DFT results

compound; space group; theory; result
potassium lithium neptunium sulfide K₂LiNp₃S₈; #1; r2SCAN+rVV10; barycentre of the filled part of the S 3p band referenced to the valence band edge E_v -2.01 eV
manganese aluminum telluride MnAl₂Te₄; #121; r2SCAN+rVV10; barycentre of the filled part of the Te 5p band referenced to the valence band edge E_v -2.32 eV
MgSb2Te4; C2/m; r2SCAN+rVV10; barycentre of the filled part of the Te 5p band referenced to the valence band edge E_v -2.54 eV
KGeICl2; P21/m; r2SCAN+rVV10; "barycentre of the filled part of the I 5p band referenced to the valence band edge E_v -1.43 eV; n(Cl 3p) per atom summed over filled states 5.5; barycentre of the filled part of the Cl 3p band referenced to the valence band edge E_v -2.82 eV"
RbTlBeCl4; P21/m; r2SCAN+rVV10; barycentre of the filled part of the Cl 3p band referenced to the valence band edge E_v -1.45 eV
Pa₂IBr₈; #12; r2SCAN+rVV10; barycentre of the filled part of the Br 4p band referenced to the valence band edge E_v -3.08 eV
MgHgSnS4; Imma; DFT-r2SCAN; barycentre of the filled part of the S 3p band referenced to the valence band edge E_v -1.98 eV
cesium bismuth vanadium chloride CsBiVCl₆; #149; r2SCAN+U+rVV10; "barycentre of the filled part of the V 3d band referenced to the valence band edge E_v -0.90 eV; n(Cl 3p) per atom summed over filled states 5.5; barycentre of the filled part of the Cl 3p band referenced to the valence band edge E_v -3.54 eV"
rubidium strontium actinium chloride RbSrAcCl₆; #163; r2SCAN+rVV10; barycentre of the filled part of the Cl 3p band referenced to the valence band edge E_v -0.73 eV
Cs2UBr2Cl4; I4/mmm; r2SCAN+U; "barycentre of the filled part of the Br 4p band referenced to the valence band edge E_v -1.69 eV; n(Cl 3p) per atom summed over filled states 5.4; barycentre of the filled part of the Cl 3p band referenced to the valence band edge E_v -2.46 eV"
rubidium cadmium neptunium telluride RbCdNpTe₃; #11; r2SCAN+rVV10; "barycentre of the filled part of the Np 5f band referenced to the valence band edge E_v -0.73 eV; n(Te 5s) per atom summed over filled states 1.8; barycentre of the filled part of the Te 5s band referenced to the valence band edge E_v -10.97 eV; n(Te 5p) per atom summed over filled states 4.8; barycentre of the filled part of the Te 5p band referenced to the valence band edge E_v -2.37 eV"
thallium scandium uranium sulfide Tl₃Sc₃US₈; #166; r2SCAN+rVV10; "barycentre of the filled part of the U 5f band referenced to the valence band edge E_v -0.77 eV; n(S 3p) per atom summed over filled states 4.7; barycentre of the filled part of the S 3p band referenced to the valence band edge E_v -3.01 eV"
wurtz-stannite Cu₂FeSiS₄; -; DFT-r2SCAN; barycentre of the filled part of the S 3p band referenced to the valence band edge E_v -4.36 eV
Pb(SeH)I; P63mc; r2SCAN+rVV10; "barycentre of the filled part of the Se 4p band referenced to the valence band edge E_v -2.37 eV; n(I 5p) per atom summed over filled states 5.4; barycentre of the filled part of the I 5p band referenced to the valence band edge E_v -1.60 eV"
rubidium lithium neptunium selenide Rb₂Li₂NpSe₄; #12; r2SCAN+rVV10; barycentre of the filled part of the Se 4p band referenced to the valence band edge E_v -1.46 eV
Ge₃Te₂Se; #59; r2SCAN+rVV10; "barycentre of the filled part of the Te 5p band referenced to the valence band edge E_v -3.34 eV; n(Se 4p) per atom summed over filled states 4.3; barycentre of the filled part of the Se 4p band referenced to the valence band edge E_v -3.60 eV"
scandium gallium telluride ScGaTe₃; #62; r2SCAN+rVV10; "barycentre of the filled part of the Te 5s band referenced to the valence band edge E_v -11.01 eV; n(Te 5p) per atom summed over filled states 4.4; barycentre of the filled part of the Te 5p band referenced to the valence band edge E_v -2.43 eV"
AgBiSCl2; Cmcm; DFT-r2SCAN; "barycentre of the filled part of the S 3p band referenced to the valence band edge E_v -3.10 eV; n(Cl 3p) per atom summed over filled states 5.5; barycentre of the filled part of the Cl 3p band referenced to the valence band edge E_v -3.19 eV"
indium chromium bromide In₃Cr₂Br₉; #156; r2SCAN+U+rVV10; barycentre of the filled part of the Br 4p band referenced to the valence band edge E_v -2.37 eV
cesium lead selenide Cs₆PbSe₄; #186; r2SCAN+rVV10; barycentre of the filled part of the Se 4p band referenced to the valence band edge E_v -1.35 eV
La₃CBr₅; #15; r2SCAN+rVV10; barycentre of the filled part of the Br 4p band referenced to the valence band edge E_v -3.32 eV
potassium europium iodide KEu₂I₅; #14; r2SCAN+rVV10; barycentre of the filled part of the I 5p band referenced to the valence band edge E_v -3.81 eV
cesium protactinium iodide Cs₂PaI₆; #225; r2SCAN+rVV10; barycentre of the filled part of the I 5p band referenced to the valence band edge E_v -2.72 eV
copper zinc aluminum sulfide CuZn₂AlS₄; #121; DFT-r2SCAN; barycentre of the filled part of the S 3p band referenced to the valence band edge E_v -3.71 eV
potassium yttrium manganese selenide KYMnSe₃; #63; r2SCAN+rVV10; barycentre of the filled part of the Se 4p band referenced to the valence band edge E_v -2.05 eV
AgGe₂AsSe₆; #15; r2SCAN+rVV10; "barycentre of the filled part of the As 4s band referenced to the valence band edge E_v -10.60 eV; n(As 4p) per atom summed over filled states 2.8; n(Se 4p) per atom summed over filled states 4.4; barycentre of the filled part of the Se 4p band referenced to the valence band edge E_v -2.85 eV"
CaYAuTe2Se; Cmcm; r2SCAN+rVV10; "barycentre of the filled part of the Te 5p band referenced to the valence band edge E_v -2.64 eV; n(Se 4p) per atom summed over filled states 4.9; barycentre of the filled part of the Se 4p band referenced to the valence band edge E_v -3.40 eV"
scandium indium telluride ScInTe₃; #36; r2SCAN+rVV10; "barycentre of the filled part of the Te 5s band referenced to the valence band edge E_v -10.86 eV; n(Te 5p) per atom summed over filled states 4.5; barycentre of the filled part of the Te 5p band referenced to the valence band edge E_v -2.29 eV"
K₂CeBr₄Cl₂; #12; r2SCAN+rVV10; "barycentre of the filled part of the Br 4p band referenced to the valence band edge E_v -1.09 eV; n(Cl 3p) per atom summed over filled states 5.4; barycentre of the filled part of the Cl 3p band referenced to the valence band edge E_v -1.62 eV"
BaCmCl₅; #15; r2SCAN+rVV10; barycentre of the filled part of the Cl 3p band referenced to the valence band edge E_v -1.87 eV
potassium neptunium sulfide K₄Np₃S₈; #166; r2SCAN+rVV10; barycentre of the filled part of the S 3p band referenced to the valence band edge E_v -1.81 eV
Ag8SnTe6; Pmn21; r2SCAN+rVV10; "barycentre of the filled part of the Te 5s band referenced to the valence band edge E_v -11.25 eV; n(Te 5p) per atom summed over filled states 4.6; barycentre of the filled part of the Te 5p band referenced to the valence band edge E_v -2.70 eV"